Calculated properties

PBE0-D3(BJ)//ωB97X-D3(BJ) predicts that the reactant complex of the gas-phase oxidative addition Rh(acac)(CO) + CH3CH2I → Rh(C2H5)(acac)I(CO) (singlet; acac: acetylacetonate) (remark: not checked against measurements) has a ΔH(298 K) relative to separated reactants of -118.6 kJ mol⁻¹. ωB97M-V//ωB97X-D3(BJ) predicts that the association complex formed by GaF3 and Al(CH3)2Cl in the gas phase before they exchange ligands to yield GaClF2 and Al(CH3)2F (singlet state) (remark: not checked against measurements) has a ΔH(298 K) relative to separated reactants of -177.7 kJ mol⁻¹. PW6B95-D3(BJ)//ωB97X-D3(BJ) predicts that an intermediate of the gas-phase silylation Ir(acac)(CO)2 + SiH4 → Ir(SiH3)(CO)2 + Hacac (singlet, whose only reacting bonds are the old Ir-O and the new Ir-Si; Hacac: acetylacetone (enol), acac: acetylacetonate) (remark: not checked against measurements) has a ΔH(298 K) relative to separated reactants of -16.8 kJ mol⁻¹. PW6B95-D3(BJ)//ωB97X-D3(BJ) gives an intermediate of the gas-phase oxidative addition Rh(C2H4)Cp + SiH2Cl2 → Rh(SiH2Cl)(C2H4)CpCl (singlet, with both the old and the new bonds, off the path) (remark: not checked against measurements) a ΔH(298 K) relative to separated reactants of -67.5 kJ mol⁻¹. PBE0-D3(BJ)//ωB97X-D3(BJ) predicts that the reactant complex of the gas-phase abstraction Ru(EtCp)2 + CH3 → Ru(cyclo[C(CHCH3)CHCHCHCH])(EtCp) + CH4 (multiplicity = 2) (remark: not checked against measurements) has a ΔH(298 K) relative to separated reactants of -5.7 kJ mol⁻¹. ωB97M-V//ωB97X-D3(BJ) gives the reactant complex for gas-phase abstraction from WCl5 by CH3 to give WCl4 and CH3Cl (multiplicity = 3) (remark: not checked against measurements; strong spin-orbit coupling is left out) a ΔH(298 K) relative to separated reactants of -19.6 kJ mol⁻¹. ωB97M-V//ωB97X-D3(BJ) predicts that the gas-phase adduct of NbCl5 with N2H4 preceding protonolysis to Nb(NH2NH)Cl4 and HCl (singlet state) (remark: not checked against measurements) has a ΔH(298 K) relative to separated reactants of -118.2 kJ mol⁻¹. PW6B95-D3(BJ)//ωB97X-D3(BJ) predicts that the reactant complex (RC) of MoO2Cl2 + C6H5OH → MoO(OC6H5)(OH)Cl2 (gas phase) (singlet; second reactant: a molecular model of a phenolic hydroxyl; surface modeled: an oxidised carbon mask, or a resist) (remark: not checked against measurements) has a ΔH(298 K) relative to separated reactants of -29.2 kJ mol⁻¹.